compound	case	method	remark	quadrupole coupling C_Q of ¹⁷O [MHz]
low-density a-InGaZnO4 (ρ = 4.75 g/cm³)	O atom (bonded to 1 Ga and 2 Zn at 1.84 to 2.00 Å), defect-free, melt-quenched sample 8	HSE06 on r²SCAN geometries	such values missed their lab check; a learned potential made the glass	4.83